diffusion Monte Carlo on cohesion (with LDA's fixed nodes, against r2SCAN+rVV10) predicts that SiNF (space group Pmn2_1) has a DMC correction to the cohesive energy of -0.06 eV atom⁻¹.
r2SCAN predicts that a Co3CdN(111) slab (space group Pm-3m) has a surface energy σ of 1.5 J/m2.
r2SCAN predicts that LaCo4B (space group P6/mmm) has a volume of 13 Å³ per atom.
r2SCAN predicts that CePd2Ge2 (space group I4/mmm) has a density ρ of 8.69 g/cm3, a decomposition energy ΔEd (compound minus competing phases) of -27 meV per atom, a cohesive energy of 4.83 eV atom⁻¹ and a total DOS at the Fermi energy of 0.57 per eV per atom.
derived from diffusion Monte Carlo on cohesion (with LDA's fixed nodes) and from the RPA on formation and cohesion (on r2SCAN's orbitals) gives AlSb a RPA underbinding in the cohesive energy of 0.05 eV atom⁻¹.
r2SCAN predicts that Sc3ZnC (space group Imma) has a volume of 18 Å³ per atom.
r2SCAN+U predicts that PrYO3 (space group Pnma) has a formation energy from the elements of -3.8 eV atom⁻¹.
r2SCAN+rVV10 gives double perovskite Ba2InTaO6 a formation energy from the elements of -3.1 eV atom⁻¹.
r2SCAN+rVV10 predicts that NaSrAs (space group P-62m) has a net spin moment of 0.0 μB per atom.
diffusion Monte Carlo on cohesion (with LDA's fixed nodes) gives Ba4SrO5 (space group I4/m) a cohesive energy E_coh from diffusion quantum Monte Carlo of 5.14 eV atom⁻¹.
r2SCAN predicts that Sr2MgTeO6 (space group C2/m) has a net spin moment of 0.0 μB per atom.
r2SCAN gives the (11-1) surface of FeSbTe (space group P21/c) a surface energy σ of 0.7 J/m2.